Computed values

Formula & Symmetry & Method & Magnetization M [μB/atom] \\
\hline
Ti2TaNbCo8 & P3m1 & PBE+rVV10L & 0.32 \\